Compound & Symmetry & Case & Theory & Remark & Result \\
\hline
Sn$_4$ZrHf$_2$Au$_4$ & Fmm2 & Zn$_\text{Sn}$ center (site 1 of 2), 1/12 substitution & r2SCAN & - & substitution energy 1.57 eV \\
GaZnAgSe$_3$ & Cm & neutral Zn$_\text{Ga}$ center, 36-site supercell, all Δμ = 0 relative to the elemental phases & LDA & doubtful: it includes the strain energy of another functional's geometry & formation energy 0.28 eV \\
Ga$_6$IrRuBa$_2$ & Fm$\bar{3}$m & Pd$_\text{Ru}$ center, 1/4 substitution & LDA & doubtful: it includes the strain energy of another functional's geometry & substitution energy -0.29 eV \\
(0 0 1) Pt$_2$Fe surface & I4$_1$/amd & 23.0-Å-thick slab & HSE06 & doubtful: it includes the strain energy of another functional's geometry & surface energy 2.11 J/m2 \\
La4YSe5 & I4/m & (001) surface, 9.0 Å film & LDA & - & calculated band gap 0.00 eV \\
Nb$_2$LaRb$_2$O$_7$Cl & P4/mmm & N$_\text{O}$ center (6-fold site), x_N = 14.3% & r2SCAN & doubtful: the cell's symmetry or starting geometry may have kept it from a lower structure & calculated gap between filled and empty levels 0.000 eV \\
NiSn4 & P4/nbm & - & PBEsol+DMFT & - & largest lasting moment of a d shell in the paramagnet 0.040 μB; largest instantaneous moment of a d shell 0.956 μB; mass enhancement of the quasiparticles 1.074 \\
PtHfSr$_2$O$_6$ & C2/m & neutral V$_\text{O}$ center (5-fold site), 30 atoms/cell & r2SCAN & - & calculated widest gap near the Fermi level 1.996 eV; calculated gap between filled and empty levels 1.996 eV \\
Rh$_2$ZrHf$_3$ & P4mm & W$_\text{Zr}$ center, 1/4 substitution & r2SCAN+SOC & - & substitution energy 1.18 eV \\
SrCa2Ga2 & I4/mmm & Ba substituting for Sr, 1 in 5 & SOGGA & - & density of states within about 0.4 eV of the Fermi level 0.876 states/eV per atom \\
titanite-type CaGe$_2$O$_5$ & C2/c & S$_\text{O}$ center (site 1 of 3), 1/20 substitution & DD-PBE0 & - & calculated widest gap near the Fermi level 4.065 eV; calculated gap between filled and empty levels 4.065 eV \\
InSe$_2$ & C2/m & 2D sheet, 2-layer stack & HSE03 & - & calculated smallest direct gap 1.311 eV \\